## holmium dodecaboride [#225]
r²SCAN results
formation energy: -0.28 eV atom⁻¹

## Zr₆SnBi [#200]
r²SCAN results
formation energy: -0.33 eV atom⁻¹

## La₂FeRhGe₄ [#38]
r²SCAN results
formation energy: -0.71 eV atom⁻¹

## Ti₄Pd₃Cu₄ [#71]
r²SCAN results
formation energy: -0.35 eV atom⁻¹

## ScMg₂Ga₆ [#191]
r²SCAN results
formation energy: -0.25 eV atom⁻¹

## ZnAl2Te4 [I-4]
r2SCAN+rVV10 results
formation energy: -0.55 eV atom⁻¹

## LiNpCl6 [R-3]
r2SCAN+rVV10 results
formation energy: -1.92 eV atom⁻¹

## C₆H₁₈MgN₄O₁₂S₂ [#2]
r2SCAN+rVV10 results
formation energy: -0.82 eV atom⁻¹

## La6AlSi2 [Immm]
r²SCAN results
formation energy: -0.49 eV atom⁻¹

## Ba₃YbTa₂O₉ [#164]
r²SCAN results
formation energy: -3.34 eV atom⁻¹

## PbMnIn₂Br₆ [#14]
r2SCAN+U+rVV10 results
formation energy: -0.95 eV atom⁻¹

## ScRhAs [#189]
r²SCAN results
formation energy: -1.21 eV atom⁻¹

## MnO(SO₄) [#62]
r2SCAN+U results
formation energy: -1.50 eV atom⁻¹

## Ca3Pd4Al4 [Immm]
r²SCAN results
formation energy: -0.75 eV atom⁻¹

## Na₅TlSn₃ [#14]
r²SCAN results
formation energy: -0.26 eV atom⁻¹

## LiPtI₄ [#14]
r2SCAN+rVV10 results
formation energy: -0.54 eV atom⁻¹

## Ni₄InSb [#63]
r²SCAN results
formation energy: -0.14 eV atom⁻¹

## La2Ir5P2 [P4/mmm]
r²SCAN results
formation energy: -0.83 eV atom⁻¹

## TlNiTc₂O₈ [#12]
r2SCAN+U results
formation energy: -1.49 eV atom⁻¹

## Rh₂IrZn [#123]
r²SCAN results
formation energy: -0.19 eV atom⁻¹

## K₃LaPr₂Te₆ [#12]
r2SCAN+rVV10 results
formation energy: -1.70 eV atom⁻¹

## Rb₂CdUTe₄ [#10]
r2SCAN+rVV10 results
formation energy: -1.00 eV atom⁻¹

## Zr₈Ir [#139]
r²SCAN results
formation energy: -0.13 eV atom⁻¹

## Ti₂Ga₂Al [#36]
r²SCAN results
formation energy: -0.46 eV atom⁻¹